rev-vdW-DF2 predicts that the reaction Al(N(CH3)2)2Br* → Al(N(CH3)2)2* + Br* on Al-terminated D023-ZrAl3(110) (remark: this method missed its lab check) has a reaction barrier measured from the adsorbed reactant of 0.18 eV and an apparent activation energy relative to the gas-phase reactant of -2.86 eV.
HSE predicts that an oxygen–phosphorus defect pair (Oᵢ–P_Si) in beta-silicon nitride (net spin 1 μB at charge 0 and 0 μB at charge -1) (remark: it has rearranged away from the named sites) has a mass-weighted displacement ΔQ between charge states 0 and -1 of 1.12 amu^½ Å and a maximum atomic displacement between charge states 0 and -1 of 0.11 angstrom.
HSE gives a lanthanum substitutional on hafnium in HfO₂ (hafnia) (No. 29) (charge +1, spin 1, about C1 symmetry, nucleus: Hf with 7 O at 2.02 to 2.30 Å, 5.13 Å from the atom with the most spin, mean of 2 alike) (remark: a lower, rearranged state exists; the defect's images may have set the spin's place; the electron may be partly the host's own) a ∫(ρ↑ − ρ↓) dV over the atom's Voronoi cell of -0.012 electrons, a l = 0 projected spin population in the atom's PAW sphere of -0.001 electrons and an atomic d spin population ρd (PAW sphere) of -0.012 electrons.
ωB97M-V//ωB97X-D3(BJ) predicts that gaseous Ge(OH)(iPr-amd) (name: (N,N'-diisopropylacetamidinato)(hydroxo)germanium) (remark: not checked against measurements; the ion is at best metastable) has a vertical detachment energy of the rearranged anion of 1.00 eV.